DFT results

- Pd8As2P (P-1, no. 2): DFT-r2SCAN a 4.094 Å, b 5.898 Å, lattice constant c 7.633 Å
- Ti3Ir2NiAl3 (P-62m, no. 189), Sn incorporated on the Al sublattice (SnAl), 1/9 substitution: DFT-r2SCAN a 7.147 Å, lattice constant c 3.029 Å, average bond length at the dopant site (2 nearest neighbors) 2.514 Å, change in cell volume per atom 1.258 %
- Zr4GaC2 (Cmcm, no. 63), Hf incorporated on the Zr sublattice (HfZr) (4-fold site), 1/24 substitution: DFT-r2SCAN a 3.421 Å, b 11.35 Å, lattice constant c 11.87 Å, average bond length at the dopant site (4 nearest neighbors) 2.391 Å, change in cell volume per atom -0.225 %
- TiTa6W5 (Immm, no. 71): DFT-r2SCAN a 4.560 Å, b 6.470 Å, lattice constant c 13.74 Å, crystallographic density D_x 16.82 g/cm³, average distance from each atom to its closest neighbor 2.783 Å, smallest interatomic separation 2.777 Å
- tetragonal Pt2Si, Rh incorporated on the Pt sublattice (RhPt), 1/16 substitution: DFT-r2SCAN (remark: doubtful: the cell's symmetry or starting geometry may have kept it from a lower structure) a 4.035 Å, lattice constant c 5.642 Å
- Rb2MgZn2Se4 (C2/m), Ca substituting for Mg, 1 in 4: DFT-HSE06 a 15.90 Å, b 4.073 Å, lattice constant c 7.997 Å, average bond length at the dopant site (10 nearest neighbors) 3.181 Å, change in cell volume per atom 1.650 %
- Sr2InSn (P2_1/m, no. 11), Ca incorporated on the Sr sublattice (CaSr) (next to 4 In and 3 Sn), 1/16 substitution: DFT-r2SCAN a 6.619 Å, b 4.666 Å, lattice constant c 9.607 Å, average bond length at the dopant site (7 nearest neighbors) 3.471 Å, change in cell volume per atom -0.829 %
- ZrTiSiGe (Pm, no. 6): DFT-r2SCAN a 5.238 Å, b 3.708 Å, lattice constant c 7.415 Å, crystallographic density D_x 5.910 g/cm³, average distance from each atom to its closest neighbor 2.573 Å, β (conventional cell) 110.6 °